Calculated properties

TiBi2O5 (Cmc21), p-type conduction by HSE06 with spin–orbit coupling → Seebeck coefficient at 900 K (doping 1e+18 per cm³) 808 μV/K, Seebeck coefficient at 900 K (doping 1e+19 per cm³) 609 μV/K, Seebeck coefficient at 900 K (doping 1e+20 per cm³) 412 μV/K, Seebeck coefficient at 900 K (doping 1e+21 per cm³) 218 μV/K
Ba2LaInO5 (Cmc21), electrons by HSE06 with spin–orbit coupling → Seebeck coefficient at 900 K (doping 1e+18 per cm³) -524 μV/K, Seebeck coefficient at 900 K (doping 1e+19 per cm³) -328 μV/K, Seebeck coefficient at 900 K (doping 1e+20 per cm³) -148 μV/K